{"compound": "AgRhBa3", "space_group": "P21/m", "method": "r2SCAN", "n(Ba 5p) per atom summed over filled states": 6.0, "centroid of the occupied Ba 5p PDOS (EF = 0) [eV]": -14.38, "n(Rh 4d) per atom summed over filled states": 8.7, "centroid of the occupied Rh 4d PDOS (EF = 0) [eV]": -2.11, "n(Ag 4d) per atom summed over filled states": 9.9, "centroid of the occupied Ag 4d PDOS (EF = 0) [eV]": -4.84}
{"compound": "RhCrAs", "space_group": "P-62m", "method": "r2SCAN", "n(Cr 3d) per atom summed over filled states": 5.0, "centroid of the occupied Cr 3d PDOS (EF = 0) [eV]": -1.92, "n(Rh 4d) per atom summed over filled states": 8.3, "centroid of the occupied Rh 4d PDOS (EF = 0) [eV]": -3.05, "n(As 4s) per atom summed over filled states": 1.5, "centroid of the occupied As 4s PDOS (EF = 0) [eV]": -12.54}
{"compound": "Au3Rb2CsP2", "space_group": "R-3m", "method": "r²SCAN+rVV10", "n(Cs 5p) per atom summed over filled states": 6.0, "Cs 5p-band center vs. VBM (occupied states) [eV]": -9.47, "n(Rb 4p) per atom summed over filled states": 6.0, "Rb 4p-band center vs. VBM (occupied states) [eV]": -11.83, "n(Au 5d) per atom summed over filled states": 9.7, "Au 5d-band center vs. VBM (occupied states) [eV]": -3.74}
{"compound": "HfMgB4", "space_group": "Immm", "method": "r2SCAN", "n(Hf 5d) per atom summed over filled states": 3.0, "centroid of the occupied Hf 5d PDOS (EF = 0) [eV]": -3.80, "n(B 2p) per atom summed over filled states": 2.7, "centroid of the occupied B 2p PDOS (EF = 0) [eV]": -4.34}
{"compound": "Sc2TiO5", "space_group": "Cmc21", "method": "r2SCAN", "n(Sc 3d) per atom summed over filled states": 1.2, "Sc 3d-band center vs. VBM (occupied states) [eV]": -2.29, "n(Ti 3d) per atom summed over filled states": 1.9, "Ti 3d-band center vs. VBM (occupied states) [eV]": -2.78, "n(O 2p) per atom summed over filled states": 4.9, "O 2p-band center vs. VBM (occupied states) [eV]": -1.86}
{"compound": "strontium hexafluoroarsenate (Sr(AsF6)2)", "space_group": "I-42d", "method": "r2SCAN", "n(As 4s) per atom summed over filled states": 0.6, "As 4s-band center vs. VBM (occupied states) [eV]": -8.22, "n(As 4p) per atom summed over filled states": 0.9, "As 4p-band center vs. VBM (occupied states) [eV]": -4.45, "n(F 2p) per atom summed over filled states": 5.6, "F 2p-band center vs. VBM (occupied states) [eV]": -1.64}
{"compound": "RuMgO4", "space_group": "P2/c", "method": "r2SCAN", "n(Ru 4d) per atom summed over filled states": 5.4, "Ru 4d-band center vs. VBM (occupied states) [eV]": -4.96, "n(O 2p) per atom summed over filled states": 4.9, "O 2p-band center vs. VBM (occupied states) [eV]": -3.50}
{"compound": "potassium germanium bromide (KGeBr3)", "space_group": "Pna21", "method": "r²SCAN+rVV10", "n(K 3p) per atom summed over filled states": 6.0, "K 3p-band center vs. VBM (occupied states) [eV]": -13.41, "n(Ge 4s) per atom summed over filled states": 1.9, "Ge 4s-band center vs. VBM (occupied states) [eV]": -6.62, "n(Ge 4p) per atom summed over filled states": 1.7, "n(Br 4p) per atom summed over filled states": 5.4}
{"compound": "Zn2SrNa2O4", "space_group": "C2/m", "method": "r2SCAN", "n(Zn 3d) per atom summed over filled states": 9.9, "Zn 3d-band center vs. VBM (occupied states) [eV]": -5.02, "n(O 2p) per atom summed over filled states": 5.3, "O 2p-band center vs. VBM (occupied states) [eV]": -1.61}
{"compound": "WScB4", "space_group": "Immm", "method": "r2SCAN", "n(Sc 3d) per atom summed over filled states": 2.0, "centroid of the occupied Sc 3d PDOS (EF = 0) [eV]": -4.19, "n(W 5d) per atom summed over filled states": 4.8, "centroid of the occupied W 5d PDOS (EF = 0) [eV]": -4.25, "n(B 2p) per atom summed over filled states": 2.5, "centroid of the occupied B 2p PDOS (EF = 0) [eV]": -5.82}
{"compound": "Sn2Bi2Te2S3", "space_group": "P-3m1", "method": "r²SCAN+rVV10", "n(Bi 6s) per atom summed over filled states": 2.0, "Bi 6s-band center vs. VBM (occupied states) [eV]": -10.97, "n(Bi 6p) per atom summed over filled states": 2.5, "n(Sn 5s) per atom summed over filled states": 1.9, "Sn 5s-band center vs. VBM (occupied states) [eV]": -5.85, "n(Sn 5p) per atom summed over filled states": 1.6}
{"compound": "PdGd", "space_group": "Cmcm", "method": "r2SCAN", "n(Gd 5d) per atom summed over filled states": 2.0, "centroid of the occupied Gd 5d PDOS (EF = 0) [eV]": -2.32, "n(Gd 4f) per atom summed over filled states": 7.0, "centroid of the occupied Gd 4f PDOS (EF = 0) [eV]": -5.58, "n(Pd 4d) per atom summed over filled states": 9.3, "centroid of the occupied Pd 4d PDOS (EF = 0) [eV]": -3.46}
{"compound": "TiNbAl2", "space_group": "I-4m2", "method": "r2SCAN", "n(Ti 3d) per atom summed over filled states": 2.9, "centroid of the occupied Ti 3d PDOS (EF = 0) [eV]": -1.62, "n(Nb 4d) per atom summed over filled states": 4.5, "centroid of the occupied Nb 4d PDOS (EF = 0) [eV]": -2.07, "n(Al 3p) per atom summed over filled states": 2.2, "centroid of the occupied Al 3p PDOS (EF = 0) [eV]": -3.08}
{"compound": "SnMn2Tl3Cl9", "space_group": "P-3m1", "method": "r²SCAN+U+rVV10", "n(Tl 6s) per atom summed over filled states": 2.0, "Tl 6s-band center vs. VBM (occupied states) [eV]": -4.38, "n(Tl 6p) per atom summed over filled states": 0.6, "n(Mn 3d) per atom summed over filled states": 5.2, "Mn 3d-band center vs. VBM (occupied states) [eV]": -3.46, "n(Sn 5s) per atom summed over filled states": 1.9}
{"compound": "VNb2Ti2B6", "space_group": "Cmmm", "method": "r2SCAN", "n(Ti 3d) per atom summed over filled states": 2.8, "centroid of the occupied Ti 3d PDOS (EF = 0) [eV]": -1.88, "n(Nb 4d) per atom summed over filled states": 4.2, "centroid of the occupied Nb 4d PDOS (EF = 0) [eV]": -2.81, "n(V 3d) per atom summed over filled states": 3.8, "centroid of the occupied V 3d PDOS (EF = 0) [eV]": -2.65}
{"compound": "Ca3AsN", "space_group": "Pnma", "method": "r2SCAN", "n(As 4s) per atom summed over filled states": 1.8, "As 4s-band center vs. VBM (occupied states) [eV]": -9.77, "n(As 4p) per atom summed over filled states": 4.9, "As 4p-band center vs. VBM (occupied states) [eV]": -1.72, "n(N 2p) per atom summed over filled states": 4.9, "N 2p-band center vs. VBM (occupied states) [eV]": -1.39}
{"compound": "Hg2AgAc3", "space_group": "Cmmm", "method": "r2SCAN", "n(Hg 5d) per atom summed over filled states": 9.8, "centroid of the occupied Hg 5d PDOS (EF = 0) [eV]": -7.75}
{"compound": "C13H16Ru", "space_group": "P-1", "method": "r²SCAN+rVV10", "n(Ru 4d) per atom summed over filled states": 6.9, "Ru 4d-band center vs. VBM (occupied states) [eV]": -1.10, "n(C 2p) per atom summed over filled states": 3.1, "C 2p-band center vs. VBM (occupied states) [eV]": -5.79, "n(H 1s) per atom summed over filled states": 0.7, "H 1s-band center vs. VBM (occupied states) [eV]": -6.28}
{"compound": "NbTiCu6Te8", "space_group": "P-4m2", "method": "r²SCAN+rVV10", "n(Te 5s) per atom summed over filled states": 1.8, "centroid of the occupied Te 5s PDOS (EF = 0) [eV]": -11.08, "n(Te 5p) per atom summed over filled states": 4.5, "centroid of the occupied Te 5p PDOS (EF = 0) [eV]": -2.65}
{"compound": "ReGd2O5", "space_group": "P4/n", "method": "r2SCAN", "n(O 2p) per atom summed over filled states": 4.9, "O 2p-band center vs. VBM (occupied states) [eV]": -3.53}
{"compound": "IrIn2MgO6", "space_group": "R3", "method": "r2SCAN", "n(In 5s) per atom summed over filled states": 0.6, "In 5s-band center vs. VBM (occupied states) [eV]": -6.16, "n(In 5p) per atom summed over filled states": 0.7, "In 5p-band center vs. VBM (occupied states) [eV]": -4.87, "n(Ir 5d) per atom summed over filled states": 6.7, "Ir 5d-band center vs. VBM (occupied states) [eV]": -3.28}
{"compound": "Ni4TaB2", "space_group": "Cmmm", "method": "r2SCAN", "n(Ta 5d) per atom summed over filled states": 3.9, "centroid of the occupied Ta 5d PDOS (EF = 0) [eV]": -3.73, "n(Ni 3d) per atom summed over filled states": 8.8, "centroid of the occupied Ni 3d PDOS (EF = 0) [eV]": -2.42, "n(B 2p) per atom summed over filled states": 2.8, "centroid of the occupied B 2p PDOS (EF = 0) [eV]": -4.82}
{"compound": "Au8Zn2Sn", "space_group": "C2/m", "method": "r2SCAN", "n(Sn 5p) per atom summed over filled states": 2.7, "centroid of the occupied Sn 5p PDOS (EF = 0) [eV]": -3.72}
{"compound": "PdTi4C2", "space_group": "Cmcm", "method": "r2SCAN", "n(Ti 3d) per atom summed over filled states": 2.8, "centroid of the occupied Ti 3d PDOS (EF = 0) [eV]": -2.20, "n(Pd 4d) per atom summed over filled states": 9.1, "centroid of the occupied Pd 4d PDOS (EF = 0) [eV]": -4.11, "n(C 2p) per atom summed over filled states": 3.4, "centroid of the occupied C 2p PDOS (EF = 0) [eV]": -3.20}
{"compound": "AuTi2HfC", "space_group": "P4/mmm", "method": "r2SCAN", "n(C 2p) per atom summed over filled states": 3.4, "centroid of the occupied C 2p PDOS (EF = 0) [eV]": -3.72}
{"compound": "spinel cadmium chromite", "method": "r²SCAN+U", "n(Cd 4d) per atom summed over filled states": 9.9, "Cd 4d-band center vs. VBM (occupied states) [eV]": -7.32, "n(Cr 3d) per atom summed over filled states": 4.1, "Cr 3d-band center vs. VBM (occupied states) [eV]": -2.15, "n(O 2p) per atom summed over filled states": 5.1, "O 2p-band center vs. VBM (occupied states) [eV]": -3.50}
{"compound": "SnCs2O2", "space_group": "P212121", "method": "r²SCAN+rVV10", "n(O 2p) per atom summed over filled states": 5.2, "O 2p-band center vs. VBM (occupied states) [eV]": -2.22}
{"compound": "K4NaCe3O8", "space_group": "R-3m", "method": "r²SCAN+U", "n(K 3p) per atom summed over filled states": 5.9, "centroid of the occupied K 3p PDOS (EF = 0) [eV]": -14.74, "n(Ce 5d) per atom summed over filled states": 1.4, "centroid of the occupied Ce 5d PDOS (EF = 0) [eV]": -4.13, "n(Ce 4f) per atom summed over filled states": 0.9, "centroid of the occupied Ce 4f PDOS (EF = 0) [eV]": -2.02}
{"compound": "Ga4Zn3CuBa2", "space_group": "P-4m2", "method": "r2SCAN", "n(Ba 5p) per atom summed over filled states": 6.0, "centroid of the occupied Ba 5p PDOS (EF = 0) [eV]": -13.30, "n(Cu 3d) per atom summed over filled states": 9.7, "centroid of the occupied Cu 3d PDOS (EF = 0) [eV]": -2.95, "n(Zn 3d) per atom summed over filled states": 10, "centroid of the occupied Zn 3d PDOS (EF = 0) [eV]": -7.34}
{"compound": "skutterudite Fe4LaAs12", "method": "r2SCAN", "n(La 5d) per atom summed over filled states": 2.2, "n(La 4f) per atom summed over filled states": 0.3, "centroid of the occupied La 4f PDOS (EF = 0) [eV]": -1.57, "n(Fe 3d) per atom summed over filled states": 7.0, "centroid of the occupied Fe 3d PDOS (EF = 0) [eV]": -1.32, "n(As 4s) per atom summed over filled states": 1.6}
{"compound": "Zr4YN6", "space_group": "Cmcm", "method": "r2SCAN", "n(Y 4d) per atom summed over filled states": 1.4, "centroid of the occupied Y 4d PDOS (EF = 0) [eV]": -4.22, "n(Zr 4d) per atom summed over filled states": 2.1, "centroid of the occupied Zr 4d PDOS (EF = 0) [eV]": -4.70, "n(N 2p) per atom summed over filled states": 4.2, "centroid of the occupied N 2p PDOS (EF = 0) [eV]": -4.31}
{"compound": "C10H22PPt", "space_group": "P-1", "method": "r²SCAN+rVV10", "n(Pt 5d) per atom summed over filled states": 8.8, "Pt 5d-band center vs. VBM (occupied states) [eV]": -1.85, "n(C 2p) per atom summed over filled states": 3.3, "C 2p-band center vs. VBM (occupied states) [eV]": -4.98, "n(P 3p) per atom summed over filled states": 3.2, "P 3p-band center vs. VBM (occupied states) [eV]": -3.17}